Computed values

At the LAK level, a (11-20)-oriented ordered Mg0.5Cd0.25Zn0.25O surface (space group R3m, rhombohedral) (7.8 Å thick film) shows an electron affinity of 4.43 eV. According to DFT-LDA, Sc3CoC4 (space group Immm, orthorhombic) (remark: doubtful: it includes the strain energy of another functional's geometry) has an energy of formation of -0.54 eV/atom. At the DFT (PBE) level, a (11-20)-cut slab of ordered InP0.5Sb0.5 (≈9-Å-thick layer, film plane {110} in the underlying cubic frame, outermost Sb exchanged for As) shows an ionization energy of 4.99 eV. According to DFT-LDA, a (110)-oriented ordered Hf0.5Ti0.5N surface (space group P4/mmm, tetragonal) (6.5 Å thick film) has a density of states within about 0.2 eV of the Fermi level of 0.441 states/eV per atom. At the revTPSS level, a neutral Li-on-Fe antisite defect in lithium nitridoferrate(III) (Li3FeN2) (space group C2/c, monoclinic) (24-atom supercell, referenced to the pure elements) (remark: doubtful: it includes the strain energy of another functional's geometry) shows a defect formation energy of -0.27 eV. According to r2SCAN meta-GGA, Co3Ni3Sn4Te3S (space group Cm, monoclinic) (remark: doubtful: it relaxed to a cell whose proportions differ from the given one's by over 8%) has an energy of formation of -0.04 eV/atom. According to RPBE, a (11-20)-oriented InBP2 surface (space group R3m, rhombohedral) (3.7 Å thick film) (remark: doubtful: it includes the strain energy of another functional's geometry) has a surface energy of -0.04 J/m2. According to DFT (PBE), Mg substituting for Si (site 9 of 11) in GeSi11 (space group P3m1, trigonal) (1/44 substitution) has a lattice constant a of 3.874 Å, a lattice constant c of 19.38 Å, a mean distance from the doped site to its 4 nearest neighbours of 2.567 Å and a change in volume per atom of 1.062 %. At the DFT (PBEsol) level, Te substituting for S in spinel cobalt(II,III) sulfide (12.5% Te doping) shows a density of states within about 0.4 eV of the Fermi level of 0.574 states/eV per atom. At the PBE+D2 level, ordered Si0.5Ge2.5N4 (space group Cc, monoclinic) shows a calculated widest gap near the Fermi level of 2.770 eV and a calculated gap between filled and empty levels of 2.770 eV. According to r2SCAN meta-GGA, ordered In0.5Ga0.5As (space group P3m1, trigonal) has an energy of formation of -0.38 eV/atom. At the r2SCAN meta-GGA level, a (010)-oriented ZrTi2N3 surface (space group Immm, orthorhombic) (4.4 Å thick film) shows a work function of 2.51 eV. At the r2SCAN meta-GGA level, Ag substituting for Ni in CuAl2-type Zr2Ni (25% Ag doping) shows a density of states within about 0.4 eV of the Fermi level of 1.109 states/eV per atom. According to SevenNet-l3i5 (machine-learned potential), a (11-20)-oriented MnFeNi surface (space group P3m1, trigonal) (4.9 Å thick film) has a surface energy of 2.23 J/m2. According to DFT (PBEsol), a neutral P vacancy (site 1 of 2) in ordered GaP0.4As0.2Sb0.4 (space group Cm, monoclinic) (30-site supercell) has a mean outward shift of the defect site's first shell of neighbours of -0.214 Å and a largest shift of a host atom of 0.977 Å. According to PET-OMAD-S (machine-learned potential), Na4TlCl4Br (space group R-3m, rhombohedral) (remark: without LO-TO splitting) has a top optical phonon of 226 cm-1. At the SevenNet-0 (machine-learned potential) level, In3PAsSb (space group P3m1) shows an energy of formation of -0.16 eV/atom. At the MACE-MPA-0 (machine-learned potential) level, HfSnSi2O8 (space group I-4m2, tetragonal) shows a shear modulus (Hill average) of 90.91 GPa, a Young's modulus (Hill average) of 237.6 GPa, an elastic constant C11 of 361.5 GPa, an elastic constant C12 of 69.29 GPa, an elastic constant C13 of 143.4 GPa and an elastic constant C33 of 444.5 GPa. At the MEAM (force field) level, the (10-10) surface of Pt2Al3 (space group P-3m1) (10.9 Å film) shows a surface energy of 1.55 J/m2. At the DFT (PBEsol) level, a (110)-oriented B3 aluminium arsenide surface (8.1 Å thick film) shows an ionization energy of 5.43 eV. Experiment gives AlAs (F-43m) an ionisation energy of 6 eV. According to PET-MAD-S 1.6 (machine-learned potential), a (11-20)-oriented InGaAlSb3 surface (space group P3m1, trigonal) (4.4 Å thick film) has a surface energy of 0.46 J/m2. According to PET-OMat-S (machine-learned potential), SnSi5 (space group Imm2, orthorhombic) (remark: without LO-TO splitting) has a top optical phonon of 490 cm-1. According to r2SCAN meta-GGA, ZrTa5C6 (space group P-3m1, trigonal) has a density of states within about 0.4 eV of the Fermi level of 0.287 states/eV per atom. According to PBE+D3(BJ), a 2D form of HfSnS2Se2 (space group Pm, monoclinic) (layer count 2) has a mean distance to the nearest neighbour of 2.592 Å, a height between the outermost atoms of 9.238 Å and a mean spacing of the layers of 6.014 Å.